Calculated properties

Q: What does PBE+D3(BJ) give for NbTe₄W (Cm)?
A: The DOS near E_F (about ±0.2 eV) is 0.515 states/eV per atom.

Q: What does hybrid DFT (HSE06) give for SSeSn₂ (P4/mmm) (remark: doubtful: it includes the strain energy of another functional's geometry)?
A: The energy relative to the composition-weighted average of SnSe and SnS in their Fm3̄m forms is 12.64 meV per atom.

Q: What does DFT (PBEsol) give for a Mo_Nb center in NbPS₄ (I4̄) (sublattice concentration 1/8)?
A: The lattice parameter along the a axis is 5.627 Å, the c-axis length is 9.232 Å, the mean dopant-site bond length (CN = 4) is 2.264 Å and the change in cell volume per atom is -0.340 %.

Q: What does PBE+D3(BJ) give for Si substituting for Bi in a sheet of BiTeI (under +0.75% of biaxial strain in its plane, 8.33% Si) (remark: doubtful)?
A: The electron affinity is 4.81 eV.

Task: estimate the PET-OMat-S (machine-learned potential) result for the (001) surface of NbSeBr (F-43m) (10.3 Å film).
Answer: E_surf 0.14 J/m^2

Q: What does DFT (LDA) give for the (112̄0) surface of CoRh (P6̄m2) (8.0 Å slab)?
A: The E_vac − E_F is 4.77 eV.

Task: estimate the DFT (PBEsol) result for Al₄As₄GaSb (R3m).
Answer: electron effective mass m* 0.34 m0

Task: estimate the MACE-MPA-0 (machine-learned potential) result for N₆Nb₃TaV₂ (P3m1).
Answer: bulk elastic modulus 331 GPa

Task: estimate the DFT (LDA) result for an Ag_In⁰ center in Ag₃In (P3̄m1) (36-atom supercell) (remark: doubtful).
Answer: DOS near E_F (about ±0.4 eV) 0.308 states/eV per atom

Q: What does DFT (PBE) give for a Hᵢ⁰ center in HfN₂Zr (P6̄m2) (36-atom supercell)?
A: The largest host-atom relaxation distance is 0.051 Å.

Q: What does PET-OMat-S (machine-learned potential) give for AlB3N2As2 (Imm2) (remark: doubtful: it relaxed to a cell whose proportions differ from the given one's by over 8%)?
A: The V/N is 17.1 Å³ per atom.

Q: What does DFT (PBEsol) give for Bi substituting for Sn in SnSiO4 (C2221) (1 in 4)?
A: The substitutional energy is 2.31 eV.

Q: What does DFT (r2SCAN) give for a neutral N vacancy in TiMoN (P3m1) (27-atom cell, from the pure elements)?
A: The energy of formation is 3.11 eV.

Task: estimate the DFT (PBEsol) result for the (10-11) surface of Fe3Ni2 (R-3m) (9.9 Å film).
Answer: net magnetic moment μ 1.90 μ_B/atom

Task: estimate the DFT (r2SCAN) result for Co₃PtRh₂ (P1).
Answer: lattice parameter along the a axis 2.677 Å, lattice constant b 4.949 Å, c-axis length 6.262 Å, volumetric mass density 12.46 g/cc, average nearest-neighbor distance 2.540 Å and mean nearest-neighbour (NN) distance of platinum for a coordination number of 12 2.639 Å

Q: What does DFT (LDA) give for a neutral Mg vacancy (site 1 of 3) in MgZnO2 (P3m1) (36-atom cell) (remark: doubtful: the moment doesn't fit the electron count, so bands are partly filled on this k-mesh)?
A: The net spin magnetic moment per cell is 1.682 μB and the largest atomic spin magnetic moment is 0.345 μB.